- CaLaIn₂ [I4/mmm]: r²SCAN (remark: metallic, and in good metals electrons carry most of the heat) K/μ 1.79, longitudinal sound velocity vL 3.77 km s⁻¹, transverse elastic wave velocity vt 2.13 km s⁻¹, average speed of sound 2.37 km s⁻¹, characteristic Debye temperature Θ 228 K, lower limit of lattice thermal conductivity 0.47 W/(m·K)
- CaMg2Ge2 [I4/mmm]: r²SCAN (remark: metallic, and in good metals electrons carry most of the heat) K/μ 1.80, longitudinal sound velocity vL 5.15 km s⁻¹, transverse elastic wave velocity vt 2.91 km s⁻¹, average speed of sound 3.23 km s⁻¹, characteristic Debye temperature Θ 343 K, lower limit of lattice thermal conductivity 0.77 W/(m·K)
- ordered In₀.₅Al₀.₅WO₄ [P3̄m1]: r2SCAN+U K/μ 1.61, longitudinal sound velocity vL 3.92 km s⁻¹, transverse elastic wave velocity vt 2.29 km s⁻¹, average speed of sound 2.54 km s⁻¹, characteristic Debye temperature Θ 298 K, lower limit of lattice thermal conductivity 0.73 W/(m·K)
- La3IrBr3 [I4132]: r2SCAN+rVV10 (remark: metallic, and in good metals electrons carry most of the heat) K/μ 4.02, longitudinal sound velocity vL 2.62 km s⁻¹, transverse elastic wave velocity vt 1.13 km s⁻¹, average speed of sound 1.28 km s⁻¹, characteristic Debye temperature Θ 120 K, lower limit of lattice thermal conductivity 0.27 W/(m·K)
- Ca₃Zn₄Si₂ [C2/m]: r²SCAN (remark: metallic, and in good metals electrons carry most of the heat) K/μ 1.35, longitudinal sound velocity vL 5.26 km s⁻¹, transverse elastic wave velocity vt 3.22 km s⁻¹, average speed of sound 3.55 km s⁻¹, characteristic Debye temperature Θ 383 K, lower limit of lattice thermal conductivity 0.85 W/(m·K)
- MnNiSb₄ [P2/m]: r²SCAN (remark: metallic, and in good metals electrons carry most of the heat) K/μ 1.87, longitudinal sound velocity vL 3.93 km s⁻¹, transverse elastic wave velocity vt 2.20 km s⁻¹, average speed of sound 2.44 km s⁻¹, characteristic Debye temperature Θ 257 K, lower limit of lattice thermal conductivity 0.58 W/(m·K)
- Mn(HSO4)2·H2O [P21/c]: r2SCAN+U+rVV10 K/μ 1.41, longitudinal sound velocity vL 4.57 km s⁻¹, transverse elastic wave velocity vt 2.76 km s⁻¹, average speed of sound 3.05 km s⁻¹, characteristic Debye temperature Θ 420 K, lower limit of lattice thermal conductivity 1.2 W/(m·K)
- YPTeSe3 [P-1]: r2SCAN+rVV10 K/μ 2.45, longitudinal sound velocity vL 2.86 km s⁻¹, transverse elastic wave velocity vt 1.47 km s⁻¹, average speed of sound 1.65 km s⁻¹, characteristic Debye temperature Θ 162 K, lower limit of lattice thermal conductivity 0.35 W/(m·K)
- NiPtGa [C2/m]: r²SCAN (remark: metallic, and in good metals electrons carry most of the heat) K/μ 3.06, longitudinal sound velocity vL 4.65 km s⁻¹, transverse elastic wave velocity vt 2.22 km s⁻¹, average speed of sound 2.50 km s⁻¹, characteristic Debye temperature Θ 314 K, lower limit of lattice thermal conductivity 0.90 W/(m·K)
- ordered Y₃PTe₁.₅S₀.₅ [C2/m]: r2SCAN+rVV10 (remark: metallic, and in good metals electrons carry most of the heat) K/μ 1.56, longitudinal sound velocity vL 5.16 km s⁻¹, transverse elastic wave velocity vt 3.03 km s⁻¹, average speed of sound 3.36 km s⁻¹, characteristic Debye temperature Θ 341 K, lower limit of lattice thermal conductivity 0.72 W/(m·K)
- FePd₅S [P4/mmm]: r²SCAN (remark: metallic, and in good metals electrons carry most of the heat) K/μ 3.14, longitudinal sound velocity vL 4.87 km s⁻¹, transverse elastic wave velocity vt 2.30 km s⁻¹, average speed of sound 2.59 km s⁻¹, characteristic Debye temperature Θ 313 K, lower limit of lattice thermal conductivity 0.87 W/(m·K)
- Zr₆FeNi [Amm2]: r²SCAN (remark: metallic, and in good metals electrons carry most of the heat) K/μ 3.10, longitudinal sound velocity vL 4.57 km s⁻¹, transverse elastic wave velocity vt 2.17 km s⁻¹, average speed of sound 2.44 km s⁻¹, characteristic Debye temperature Θ 267 K, lower limit of lattice thermal conductivity 0.67 W/(m·K)
- Sc₃IrZn₈ [R3m]: r²SCAN (remark: metallic, and in good metals electrons carry most of the heat) K/μ 1.63, longitudinal sound velocity vL 5.02 km s⁻¹, transverse elastic wave velocity vt 2.91 km s⁻¹, average speed of sound 3.23 km s⁻¹, characteristic Debye temperature Θ 386 K, lower limit of lattice thermal conductivity 0.97 W/(m·K)
- SnP2 [Pa-3]: r²SCAN (remark: metallic, and in good metals electrons carry most of the heat) K/μ 1.83, longitudinal sound velocity vL 5.28 km s⁻¹, transverse elastic wave velocity vt 2.97 km s⁻¹, average speed of sound 3.31 km s⁻¹, characteristic Debye temperature Θ 356 K, lower limit of lattice thermal conductivity 0.82 W/(m·K)
- Y₃ZrAl₈ [P3m1]: r²SCAN (remark: metallic, and in good metals electrons carry most of the heat) K/μ 1.24, longitudinal sound velocity vL 6.86 km s⁻¹, transverse elastic wave velocity vt 4.28 km s⁻¹, average speed of sound 4.72 km s⁻¹, characteristic Debye temperature Θ 522 K, lower limit of lattice thermal conductivity 1.2 W/(m·K)
- Ca₃Ag₂Al [P4/mmm]: r²SCAN (remark: metallic, and in good metals electrons carry most of the heat) K/μ 1.83, longitudinal sound velocity vL 4.18 km s⁻¹, transverse elastic wave velocity vt 2.35 km s⁻¹, average speed of sound 2.61 km s⁻¹, characteristic Debye temperature Θ 265 K, lower limit of lattice thermal conductivity 0.57 W/(m·K)